formula; symmetry; system; theory; remark; formation enthalpy [eV]
Rb2CdSnTe4; I-42m, No. 121; neutral V_Cd, 32-atom cell, chemical potentials of the pure elements; SG4; doubtful: it includes the strain energy of another functional's geometry; 2.76
TaNbRu4Co2; Pmm2, No. 25; neutral Co_Ta, 32-atom cell, chemical potentials of the pure elements; r2SCAN+rVV10; -; 1.38
Zr5Sb3Se; P63/mcm, No. 193; neutral V_Sb, 36-atom cell, chemical potentials of the pure elements; PBEsol; -; 3.30
Ge6SSe3Te2; P3m1, No. 156; neutral S_Se (site 2 of 3), 36-atom cell, chemical potentials of the pure elements; r2SCAN; -; 0.04
Y5Ag2In; I4/mcm; neutral In vacancy, 32-atom cell, from the pure elements; r2SCAN; -; 2.64
ZrCuSi2; P4/nmm; neutral Zr vacancy, 32-atom cell, from the pure elements; SevenNet-l3i5 (machine-learned potential); -; 4.01
CuSnSb; P3m1, No. 156; neutral V_Sb, 27-atom cell, chemical potentials of the pure elements; HSE06; doubtful: it includes the strain energy of another functional's geometry; 1.12
Hf4TiCN4; I4/m, No. 87; neutral V_Hf, 30-atom cell, chemical potentials of the pure elements; HSE06; doubtful: it includes the strain energy of another functional's geometry; 2.79
Sc3AgAl3Ge2; P31m, No. 157; neutral Al_Sc, 27-atom cell, chemical potentials of the pure elements; SOGGA; -; 2.15
Cs2TaOCl5; I4mm, No. 107; neutral V_Cs, 36-atom cell, chemical potentials of the pure elements; rev-vdW-DF2; doubtful: it includes the strain energy of another functional's geometry; 5.74
Li2CaAg2As2; R-3m, No. 166; neutral V_Ag, 28-atom cell, chemical potentials of the pure elements; MS-B86bl; doubtful: it includes the strain energy of another functional's geometry; 0.33
In4NP2As; Pm; neutral In vacancy (site 1 of 4), 32-atom cell, from the pure elements; r2SCAN+D3(BJ)-ATM+SOC; doubtful: it includes the strain energy of another functional's geometry; 3.53
InGa3Sb4; R3m; neutral Sb vacancy (site 5 of 8), 48-atom cell, from the pure elements; SevenNet-0 (machine-learned potential); -; 1.22
Pb4S3Te; Cm, No. 8; neutral V_S (4-fold site), 32-atom cell, chemical potentials of the pure elements; r2SCAN+rVV10; -; 2.54
Ta2W3MoN6; Cm, No. 8; neutral O_i, 36-atom cell, chemical potentials of the pure elements; HSE06; doubtful: it includes the strain energy of another functional's geometry; 3.44
Ca2AuO2Br; R-3m, No. 166; neutral Au_Br, 24-atom cell, chemical potentials of the pure elements; PET-OMat-S (machine-learned potential); -; 3.07
Hf3PtS8; -; neutral V_S (site 2 of 4) in a sheet, 36-atom cell, chemical potentials of the pure elements; LDA; doubtful: it includes the strain energy of another functional's geometry; 3.07
Sc4IrCo2; R-3m, No. 166; neutral Co_Ir, 28-atom cell, chemical potentials of the pure elements; r2SCAN; -; 1.89
Ag2CoSn3Se8; R-3m, No. 166; neutral V_Sn, 28-atom cell, chemical potentials of the pure elements; LDA; doubtful: it includes the strain energy of another functional's geometry; 3.04
CdHg2S2Se; C2, No. 5; neutral Cu_i, 24-atom cell, chemical potentials of the pure elements; vdW-DF-cx; doubtful: it includes the strain energy of another functional's geometry; 1.08
Pt5Pd7; Cm, No. 8; neutral V_Pt (site 2 of 5), 36-site supercell, μ_Pd at the Pd-rich limit; PET-MAD-S 1.6 (machine-learned potential); -; 1.14
Cd2Zn3S2Se3; Cm, No. 8; neutral V_Zn (next to 3 S and 1 Se), 30-atom cell, chemical potentials of the pure elements; LDA; doubtful: it includes the strain energy of another functional's geometry; 3.66
Ti2Nb2CN3; P4/mmm, No. 123; neutral N_C, 32-atom cell, chemical potentials of the pure elements; r2SCAN+D3(BJ)-ATM; -; -1.37
Sc2AlNbO7; Cm, No. 8; neutral Nb_Sc, 33-atom cell, chemical potentials of the pure elements; MACE-MPA-0 (machine-learned potential); -; 3.78